First-principles data

DD-RSH-CAM gives a gold dopant on a zirconium site in zircon (ZrSiO₄) a distance from the Au atom to its nearest neighbour, O (charge -1) of 2.00 Å, a displacement of the Au atom from the lattice site (charge -1) of 0.21 Å, a distance from the Au atom to its nearest neighbour, O (charge -2) of 2.21 Å, a displacement of the Au atom from the lattice site (charge -2) of 0.00 Å, a distance from the Au atom to its nearest neighbour, O (charge -3) of 2.32 Å and a displacement of the Au atom from the lattice site (charge -3) of 0.00 Å.
DD-RSH-CAM predicts that a gold dopant on a niobium site in B-Nb₂O₅ in No. 15 has a distance from the Au atom to its nearest neighbour, O (charge +4) of 1.88 Å, a displacement of the Au atom from the lattice site (charge +4) of 0.40 Å, a distance from the Au atom to its nearest neighbour, O (charge +3) of 1.93 Å, a displacement of the Au atom from the lattice site (charge +3) of 0.34 Å, a distance from the Au atom to its nearest neighbour, O (charge +2) of 1.94 Å and a displacement of the Au atom from the lattice site (charge +2) of 0.28 Å.